First-principles data

rhombohedral CuLaO3, (0001) biaxial strain, ε = +1% | hybrid DFT (HSE06) | density of states within about 0.2 eV of the Fermi level: 0.164 states/eV per atom
Ga2Au2Y (P4/nmm, No. 129) | DFT-LDA | density of states within about 0.2 eV of the Fermi level: 0.484 states/eV per atom